{"compound": "ordered In0.5Al0.5F2", "space_group": "Pnma", "method": "an optimally tuned hybrid (PBE-based)", "tuned short-range Hartree–Fock exchange fraction [%]": 49.5, "spread of the WF selected for tuning [Å²]": 4.58}
{"compound": "Heusler Cu2HfAl (110) surface", "space_group": "Fm-3m", "method": "GGA-PBEsol", "electron work function [eV]": 4.52}
{"compound": "Cs4In2BiSb3", "space_group": "Cmcm", "system": "temperature: 300", "method": "r²SCAN+rVV10", "κL,c(300 K) from DFT (r2SCAN) + phonon BTE [W/(m·K)]": 0.27}
{"compound": "GaAlO3", "space_group": "R-3", "method": "G0W0@r²SCAN, with spin-orbit coupling where it matters, at 300 K", "hole DOS effective mass (G0W0) [m0]": 6.14}
{"compound": "Tm2GaAs2", "space_group": "P4/nmm", "method": "r2SCAN meta-GGA", "D_calc [g/cm^3]": 8.35, "energy relative to competing phases [meV per atom]": 146, "density of states at the Fermi level [per eV per atom]": 0.19}
{"compound": "LaZnGa2AlP4O", "space_group": "P63mc", "method": "GGA-PBEsol", "D_calc [g/cm^3]": 4.35, "energy relative to competing phases [meV per atom]": 43}
{"compound": "Ca2Cu3O5", "space_group": "Cmmm", "system": "element: Ca", "method": "harmonic phonons (r²SCAN+U, with PBEsol+U's Born charges)", "lowest optical phonon frequency at Γ from r2SCAN+U (negative if imaginary) [cm^-1]": 40, "highest zone-centre mode frequency from r²SCAN+U, neglecting LO–TO splitting [cm^-1]": 647, "lowest vibrational frequency among modes that double the unit cell (r2SCAN with Hubbard U, negative for an unstable mode) [cm^-1]": 16, "r2SCAN+U most negative phonon frequency (0 if no imaginary modes) [cm^-1]": 0, "maximum phonon frequency (r2SCAN+U) [cm^-1]": 684, "average phonon frequency (r2SCAN+U) [cm^-1]": 301}
{"compound": "GaSn7", "space_group": "P-43m", "method": "phonons alone in r²SCAN, at 300 K", "mean free path of conduction electrons at room temperature with the r2SCAN meta-GGA [nm]": 11.0}
{"compound": "NiCu5Be7", "space_group": "R3m", "method": "r2SCAN meta-GGA", "D_calc [g/cm^3]": 6.05, "energy relative to competing phases [meV per atom]": 52, "cohesive energy Ec [eV/atom]": 4.03, "density of states at the Fermi level [per eV per atom]": 0.31}
{"compound": "Cs3Mo2N5 (01-12) surface", "space_group": "R-3c", "method": "r2SCAN meta-GGA", "IP [eV]": 3.10}
{"compound": "Ca3V2O8", "space_group": "C2/c", "system": "temperature: 300", "experimental value": "Ca3V2O8 (R3c): thermal conductivity 0.014 W/(cm K) (single crystal)", "method": "HSE06 hybrid DFT", "lattice contribution to the thermal conductivity at room temperature, maximum over all directions (Boltzmann transport, HSE06) [W/(m·K)]": 1.94, "isotopically pure mean κL at room temperature (HSE06, BTE) [W/(m·K)]": 1.76, "proportion of heat-carrying phonon scattering due to 4-phonon interactions at room temperature (Peierls-Boltzmann equation, HSE06 hybrid functional) [%]": 14.4, "phonon mean free path at 50% cumulative lattice thermal conductivity at room temperature (BTE, HSE06) [nm]": 3.4, "lattice thermal conductivity along the a axis at room temperature from the Boltzmann transport equation with HSE06 [W/(m·K)]": 1.66, "κL along b at room temperature (BTE, HSE06) [W/(m·K)]": 1.68}
{"compound": "CaBi2O6", "space_group": "P4_2/mnm", "method": "r2SCAN meta-GGA", "net magnetic moment μ [μ_B/atom]": 0.00}
{"compound": "K3Na2AlGe2S8", "space_group": "P-1", "system": "temperature: 300", "method": "Boltzmann equation in r²SCAN", "mean relative spectral width of the phonon modes at room temperature from Boltzmann transport theory at the r²SCAN level [%]": 8.49}
{"compound": "InNbO2F", "space_group": "P4/mmm", "system": "(102) surface", "method": "r2SCAN meta-GGA", "surface energy γ [J m⁻²]": 0.16}
{"compound": "Li5Ni4GaTi2O12", "space_group": "C2", "method": "r2SCAN meta-GGA", "mean atomic volume [A^3/atom]": 8.7}
{"compound": "PbZrSi2Se6", "space_group": "P312", "system": "start: r²SCAN, carriers: holes", "method": "G0W0@r²SCAN, with spin-orbit coupling where it matters, at 300 K", "hole DOS effective mass (G0W0) [m0]": 2.34}